NaNi2Al2Ge2SbO12 [R3] | r²SCAN+U | density: 5.61 g/cm³ | energy above competing phases: 115 meV/atom
Cr₄InMnSe₈ [No. 216], (100)-oriented surface | r2SCAN | adsorption energy of H by r2SCAN: 0.33 eV | adsorption energy of OH by r2SCAN: -0.41 eV | adsorption energy of H less that of OH by r2SCAN: 0.74 eV